Computed values

At the hybrid DFT (HSE06) level, Au on Al's site in alpha-Al2O3 (R-3c) (net spin 1 μB at charge +1 and 2 μB at charge 0) shows an E(0/+1) - E_VBM of 2.49 eV and an E_CBM - E(0/+1) of 5.62 eV.
According to hybrid DFT (HSE06), interstitial Pd in cristobalite-like GeSe2 (I-42d) (remark: a lower state may be missing; less sure for a partly filled d or f shell; the host's gap may be too narrow; this method missed its lab check) has an E(0/+1) - E_VBM of 1.12 eV and an E_CBM - E(0/+1) of 1.32 eV.